{"compound": "InGaAl₂Sb₄", "space_group": "Pmm2, #25", "system": "Vac_Sb⁰ center (next to 2 Al and 2 In), 32-atom cell, from the pure elements", "method": "DFT-PBEsol", "formation energy [eV]": 2.5}
{"compound": "hafnium(IV) telluride", "system": "Vac_Te⁰ center in a sheet, 36-atom cell, Hf-rich", "method": "PET-OMat-S (machine-learned potential)", "formation energy [eV]": 0.8}
{"compound": "BiSbTe₃", "system": "Te_Bi⁰ center in a sheet, 20-atom cell, from the pure elements", "method": "PW91", "remark": "doubtful: it includes the strain energy of another functional's geometry", "formation energy [eV]": 1.2}
{"compound": "Sn2GeSi7", "space_group": "Imm2", "system": "neutral Si vacancy (site 3 of 7), 30-atom cell, from the pure elements", "method": "DFT-PBEsol", "formation energy [eV]": 1.4}
{"compound": "zinc germanium dinitride", "space_group": "R3m, #160", "system": "Vac_N⁰ center (next to 1 Ge and 3 Zn), 28-atom cell, from the pure elements", "method": "SevenNet-0 (machine-learned potential)", "formation energy [eV]": 0.8}
{"compound": "L11 PtCu", "space_group": "R-3m", "system": "neutral Cu-on-Pt antisite, 32-atom cell, Cu-rich", "method": "DFT-PBEsol", "remark": "doubtful: it includes the strain energy of another functional's geometry", "formation energy [eV]": 0.2}
{"compound": "ordered Sc₀.₂₅Al₀.₇₅N", "space_group": "Pm3̄m, #221", "system": "Vac_N⁰ center (next to 6 Al), 32-atom cell, from the pure elements", "method": "r²SCAN+D3(BJ)-ATM", "formation energy [eV]": 6.3}
{"compound": "wurtzite ZnO", "space_group": "P63mc", "system": "neutral Zn vacancy, 36-atom cell, Zn-rich", "method": "PET-OMat-S (machine-learned potential)", "formation energy [eV]": 5.3}
{"compound": "willemite-II trisilicon tetranitride", "system": "Vac_N⁰ center, 28-atom cell, Si-rich", "method": "DFT-PBE", "remark": "doubtful: it includes the strain energy of another functional's geometry", "formation energy [eV]": 3.5}
{"compound": "Re₇B₃", "space_group": "P6₃mc, #186", "system": "Oᵢ⁰ center, 40-atom cell, Re-rich", "method": "SevenNet-l3i5 (machine-learned potential)", "formation energy [eV]": 1.9}
{"compound": "Sn₃GeSi₂N₈", "space_group": "Pm, #6", "system": "Sn_Si⁰ center (site 2 of 2), 28-atom cell, from the pure elements", "method": "SevenNet-0 (machine-learned potential)", "formation energy [eV]": 3.2}
{"compound": "Zr₂WMoS₈", "space_group": "P3m1, #156", "system": "Vac_S⁰ center (site 4 of 8), 36-atom cell, from the pure elements", "method": "PBE+D3(BJ)", "formation energy [eV]": 4.0}
{"compound": "LuTlSe₂", "space_group": "R3̄m, #166", "system": "Cuᵢ⁰ center, 28-atom cell, from the pure elements", "method": "optB88-vdW", "remark": "doubtful: it includes the strain energy of another functional's geometry", "formation energy [eV]": 2.5}
{"compound": "Ga₂S₂Te", "space_group": "I4₁md, #109", "system": "Vac_Ga⁰ center, 30-atom cell, from the pure elements", "method": "DFT-PBE", "formation energy [eV]": 2.8}
{"compound": "Zr5Al2C3", "space_group": "C2/m", "system": "neutral C-on-Al antisite, 30-atom cell, from the pure elements", "method": "DFT-PBE", "remark": "doubtful: it includes the strain energy of another functional's geometry", "formation energy [eV]": 3.1}
{"compound": "cobalt dichloride", "space_group": "C2/m, #12", "system": "Vac_Co⁰ center, 36-atom cell, Co-rich", "method": "PET-OMat-S (machine-learned potential)", "remark": "doubtful: it includes the strain energy of another functional's geometry", "formation energy [eV]": 1.2}
{"compound": "HfSe2", "system": "neutral Se vacancy in a sheet, 36-atom cell, Hf-rich", "method": "DFT-r2SCAN", "remark": "doubtful: it includes the strain energy of another functional's geometry", "formation energy [eV]": 1.3}
{"compound": "Ga3Al2P4As", "space_group": "Cm", "system": "neutral P vacancy (site 3 of 4), 30-atom cell, from the pure elements", "method": "DFT-PBEsol", "formation energy [eV]": 4.0}
{"compound": "Cd2SeS", "space_group": "P-4m2", "system": "neutral Se vacancy (site 2 of 2), 24-atom cell, from the pure elements", "method": "MACE-MPA-0 (machine-learned potential)", "formation energy [eV]": 2.5}
{"compound": "Sc₃Ga₂AlN₆", "space_group": "Cm, #8", "system": "Vac_Sc⁰ center (site 1 of 3), 36-atom cell, from the pure elements", "method": "r²SCAN+rVV10", "remark": "doubtful: it includes the strain energy of another functional's geometry", "formation energy [eV]": 9.6}
{"compound": "Zr6CN3", "space_group": "R3", "system": "neutral N vacancy (site 1 of 3), 30-atom cell, from the pure elements", "method": "PET-OMat-S (machine-learned potential)", "formation energy [eV]": 3.6}
{"compound": "RuPdZnPb", "space_group": "P4mm, #99", "system": "Zn_Pb⁰ center, 32-atom cell, from the pure elements", "method": "DFT-PBEsol", "formation energy [eV]": -0.8}
{"compound": "PbGe₇", "space_group": "P3m1, #156", "system": "Geᵢ⁰ center, 32-atom cell, Ge-rich", "method": "DFT-PBE", "formation energy [eV]": 1.0}
{"compound": "MoVS2Se2", "space_group": "P3m1", "system": "neutral S vacancy (next to 3 Mo), 24-atom cell, from the pure elements", "method": "PBE+D3(BJ)", "formation energy [eV]": 3.5}